Computed values

Within DFT (PBEsol), a substitutional Pt impurity at the Si site in L12 trinickel silicide (1 in 8) is found to have a unit cell dimension a of 3.481 angstrom, a mean distance between the dopant and its 12 nearest neighbours of 2.519 angstrom and an atomic volume change ΔΩ/Ω0 of 1.786 %.
Within r2SCAN meta-GGA, MoPd4 in R-3m is found to have a unit cell dimension a of 2.762 angstrom and a lattice parameter c of 33.99 angstrom.